Simulation summary

r²SCAN+rVV10 gives Mg/Nb co-substituted Pca2₁ HfO₂ (Mg on 3.12% of cation sites, Nb on 6.25% of cation sites) (zero external stress, random alloy modelled by one Hf₂₉Nb₂MgO₆₄ SQS) an effective coordination number (ECN) of Nb of 6.6, an average bond length of Nb of 2.046 Å, an effective coordination number (ECN) of Hf of 6.7, an average bond length of Hf of 2.128 Å, an effective coordination number (ECN) of Mg of 6.3 and an average bond length of Mg of 2.156 Å.